* MgB4 (magnesium tetraboride) (Pnma, No. 62): PBEsol, quasi-harmonic to first order average linear thermal expansion coefficient at 300 K (PBEsol) 6.3 ppm/°C, average linear thermal expansion coefficient from 300 to 1000 K calculated with PBEsol 8.8 ppm/°C, mode-averaged Grüneisen parameter at 300 K calculated with the PBEsol functional 1.11, αV BT (300 K, PBEsol) 2.91 MPa/K
* Na2WO4 (disodium tungstate) (C2/c, No. 15): PBE0 calculated VBM–CBM gap 6.21 eV
* LuCu4Ga (F-43m, No. 216): PBEsol, quasi-harmonic to first order average linear thermal expansion coefficient at 300 K (PBEsol) 14.7 ppm/°C, average linear thermal expansion coefficient from 300 to 1000 K calculated with PBEsol 15.2 ppm/°C, mode-averaged Grüneisen parameter at 300 K calculated with the PBEsol functional 1.97, αV BT (300 K, PBEsol) 5.58 MPa/K
* KCu2S2 (I4/mmm, No. 139): r2SCAN+rVV10, for the best-conducting or the mean polarisation lowest plasmon energy (best-conducting or mean polarization) 1.44 eV
* Mg2CoH5 (I4mm): HSE06 calculated VBM–CBM gap 1.03 eV [measured: Mg2CoH5 (P4/nmm): band gap 2.0 eV (empty Mg p-states to valence band edge, X-ray absorption and emission)]
* Pd4Be3Al (Im-3m): r2SCAN ρ_calc 8.27 g/cc, cohesive energy 4.53 eV/atom, N(EF) 0.376 per eV per atom
* K4ZnAs2 (R-3m): r2SCAN+rVV10 with independent particles and r2SCAN+rVV10's gap high-frequency dielectric constant ε∞ in the independent-particle approximation 5.47, polarization anisotropy of the absorption onset 0.24 eV
* KTl2Bi (Fm-3m, No. 225): r2SCAN+rVV10 net magnetization 0.00 μB per atom
* NiCuSn2 (P-3m1, No. 164): r2SCAN electrical resistivity of a square nanowire 8 nm wide at 300 K (r2SCAN) 16.4 μΩ·cm
* Ba4O3(O2) (P4mm, No. 99): PBEsol enthalpy of formation -2.38 eV/atom
* LiAlS2 (I-42d): HSE06 enthalpy of formation -1.43 eV/atom
* Hg(SCN)Cl (Pnma, No. 62): r2SCAN+D4 enthalpy of formation -0.07 eV/atom